Computed values

Task: estimate the DFT-PBEsol result for Pd3PtNi6 (Pm).
Answer: volume 12.3 Å³/atom

Q: What does hybrid DFT (HSE06) give for a (11-20) slab of PtFeO2 (about 8 Å thick (on the ordered crystal's own axes))?
A: The calculated band gap is 0.00 eV.

Task: estimate the HSE12s result for the tetragonal Zr5Ru4Ni(110) surface (P4/mmm, No. 123) (9.1 Å film).
Answer: work function 4.19 eV

Q: What does vdW-DF3-opt2 give for the trigonal Tl2ZrF6(10-10) surface (P-3m1, No. 164) (21.0 Å film) (remark: doubtful: it includes the strain energy of another functional's geometry)?
A: The surface energy is 0.23 J/m2.

Task: estimate the DFT (r2SCAN) result for the tetragonal Ti2RuNi2Al5(101) surface (P4/mmm, No. 123) (11.4 Å film).
Answer: density of states within about 0.2 eV of the Fermi level 0.629 states/eV per atom

Q: What does DFT (r2SCAN) give for Ga substituting for Sn in ScPt2Sn (P63/mmc) (1 in 8)?
A: The lattice constant a is 4.425 Å, the lattice constant c is 8.713 Å, the mean distance from the doped site to its 6 nearest neighbours is 2.597 Å and the change in volume per atom is -1.002 %.

Task: estimate the DFT-PBEsol result for Ca3SbBr3 (Pm-3m).
Answer: median energy of the optical transitions 4.736 eV, Poisson's ratio (Hill average) 0.241, longitudinal speed of sound in a polycrystal 4.082 km/s, transverse speed of sound in a polycrystal 2.385 km/s and elastic Debye temperature 249.6 K

Task: estimate the hybrid DFT (HSE06) result for the tetragonal Zr2AgAl2(100) surface (P4/mbm, No. 127) (13.2 Å film) (remark: doubtful: it includes the strain energy of another functional's geometry).
Answer: surface energy 1.92 J/m2

Q: What does HISS give for neutral V_{S} in a sheet of InGa3Se3S (48-atom cell) (remark: doubtful)?
A: The ionization energy is 6.05 eV.

Task: estimate the hybrid DFT (HSE06) result for Ir4Ag2Rh (Cmcm).
Answer: calculated band gap 0.00 eV

Task: estimate the hybrid DFT (HSE06) result for the hexagonal LuRhSn(10-10) surface (P-62m, No. 189) (6.5 Å film).
Answer: density of states within about 0.2 eV of the Fermi level 0.589 states/eV per atom

Q: What does PET-MAD-S 1.6 (machine-learned potential) give for the orthorhombic RbSrCl3(001) surface (Pnma, No. 62) (7.6 Å film)?
A: The surface energy is 0.29 J/m2.

Task: estimate the DFT (r2SCAN) result for Sn_{In} in LiInSi2O6 pyroxene (1 in 4).
Answer: lattice constant a 9.866 Å, lattice constant b 9.171 Å, lattice constant c 5.403 Å, mean distance from the doped site to its 6 nearest neighbours 2.247 Å and change in volume per atom 1.469 %

Task: estimate the DFT (r2SCAN) result for tetragonal Ag5ZnSb (P4/mmm, No. 123).
Answer: bulk modulus 81 GPa

Q: What does optB86b-vdW give for the rhombohedral Pt2Sn5(10-11) surface (R-3m, No. 166) (11.7 Å film) (remark: doubtful: it includes the strain energy of another functional's geometry)?
A: The surface energy is 0.68 J/m2.

Q: What does HSEsol give for Be substituting for Ge in Hf3Ge2 (P4/mbm) (1 in 12)?
A: The density of states within about 0.4 eV of the Fermi level is 0.524 states/eV per atom.